Computed values

thermal ALD of PtSi on Si-terminated PtSi(011) (b < a < c setting) using sequential Pt(CH3)2(CO)2, SiCl4 and H2 pulses, doses: 10 Pa for 2 s then 100 Pa for 10 s then 100 Pa for 10 s, with 5 s purges / a mean-field microkinetic model on r2SCAN+rVV10//rev-vdW-DF2 (worse than guessing on published processes) (remark: this model missed its lab check; growth from the precursor alone may be false; the model has no sink for the precursor's carbon, so any that stays limits growth; saturation is unsure, as dense layers rebuild the surface; no growth of PtSi; that may be false, as this functional puts deposition too far uphill) / net Pt deposition per ALD cycle at 100 °C 0.00 atoms/nm² / net Si deposition per ALD cycle at 100 °C 0.00 atoms/nm²
thermal (plasma-free) ALD of Pt on Pt(111), Pt(CH2CHCH2)2 + H2O chemistry, doses: 10 Pa for 2 s then 100 Pa for 10 s, with 5 s purges / a mean-field microkinetic model on optB88-vdW//rev-vdW-DF2 (worse than guessing on published processes) (remark: this model missed its lab check; the precursor already loosens a ligand as it lands; the model has no sink for the precursor's carbon, so any that stays limits growth; unlimited, CVD-like growth from an endless supply of gas, with solid C favoured) / net Pt deposition per ALD cycle at 100 °C 92 atoms/nm² / net Pt deposition per ALD cycle at 200 °C 8900 atoms/nm² / net Pt deposition per ALD cycle at 300 °C 10 atoms/nm² / net Pt deposition per ALD cycle at 400 °C 78 atoms/nm²